Calculated properties

At the PBEsol on HSE06 geometries level, a defect pair of boron at the gallium position and aluminum at the gallium position in GaN (charge +1, spin 1/2, about Cs symmetry, nucleus: Ga with 4 N at 1.93 to 2.05 Å, 5.21 Å from the atom with the most spin) shows a quadrupole coupling eQVzz/h of ⁶⁹Ga of 23.1 MHz and a net spin on the atom (in its Voronoi cell) of 0.001 electrons.